Task: estimate the optPBE-vdW result for an iridium substitutional on rhodium in a sheet of RhSbS$_{3}$ (1 in 8).
Answer: VBM depth below vacuum 5.3 eV

Q: What does PET-OMat-S (machine-learned potential) give for Fe$_{2}$Ni$_{3}$Al$_{3}$ [Amm2, no. 38]?
A: The ΔE$_{f}$ is -0.5 eV per atom.

Task: estimate the DFT-PBEsol result for a slab cut parallel to the (001) plane of Fe$_{2}$AgS$_{3}$ (about 11 Å thick, with Se for the outermost S) (remark: doubtful).
Answer: average nearest-neighbor distance ⟨d$_{NN}$⟩ 2.190 Å, vertical distance between the top and bottom atoms 9.704 Å and nearest-neighbor distance between a substituted site and the rest of the film 2.303 Å

Task: estimate the vdW-DF-C09 result for a neutral vacant rhodium site in RhNiZn$_{2}$ [Fm-3m, no. 225] (32-atom cell).
Answer: DOS near E$_{F}$ (about ±0.4 eV) 0.393 states/eV per atom

Q: What does DFT-r2SCAN give for Ga$_{6}$SbAs$_{5}$ [P31m, no. 157]?
A: The volume is 24 Å³ per atom.

Q: What does WC give for ordered GeS$_{0.5}$Se$_{0.25}$Te$_{0.25}$(010) [P2$_{1}$/m, no. 11] (5.9 Å film) (remark: doubtful: it includes the strain energy of another functional's geometry)?
A: The E$_{surf}$ is 0.4 J/m^2.

Task: estimate the DFT-HSE06 result for Ti$_{2}$Pd$_{2}$In(100) [P4/mbm, no. 127] (3.7 Å film).
Answer: WF 3.9 eV

Task: estimate the r2SCAN+rVV10 result for Cu$_{2}$ZnSiSSe$_{3}$ [Cm, no. 8].
Answer: calculated bandgap energy 1.0 eV

Q: What does DFT-PBEsol give for the (010) surface of PdNiAu2Sn6 [P21/c] (9.6 Å film)?
A: The WF is 4.2 eV.

Q: What does DFT-HSE06 give for a zinc substitutional on copper in KCuTe [P6$_{3}$/mmc, no. 194] (1 in 8) (remark: doubtful)?
A: The total magnetization of the cell is 0.500 μB and the maximum atom-resolved spin moment is 0.043 μB.

Task: estimate the DFT-PBEsol result for Ti$_{5}$Mn$_{4}$Ru [P4/mmm, no. 123].
Answer: calculated bandgap energy 0.0 eV

Q: What does SOGGA give for Pt$_{2}$CuAgBi$_{4}$ [P2/m, no. 10]?
A: The volume is 23 Å³ per atom.

Task: estimate the HSEsol result for Cl on the S site (ClS) (next to 2 Hf and 1 Zr) in a sheet of Hf1 S6 Ti1 Zr1 (5.56% Cl-doped) (remark: doubtful: the k-mesh, or the interpolation on it, may be too coarse).
Answer: VBM depth below vacuum 5.9 eV

Q: What does DFT-r2SCAN give for a neutral As-on-Pd antisite (14-fold site) in Pd3As [P1] (32-atom cell)?
A: The DOS near E$_{F}$ (about ±0.4 eV) is 0.394 states/eV per atom.

Task: estimate the PET-OMAD-S (machine-learned potential) result for the (100) surface of TiAl3N4 [I4/mmm] (8.2 Å film).
Answer: E$_{surf}$ 1.3 J/m^2

Task: estimate the DFT-HSE06 result for a bromine dopant on an oxygen site (Br_O) in 2H-barium nickel trioxide (2.78% Br-doped).
Answer: calculated maximum gap around the Fermi energy 1.363 eV, calculated energy separation between the highest filled and lowest empty states 0.860 eV, total magnetization of the cell 1 μB and maximum atom-resolved spin moment 0.553 μB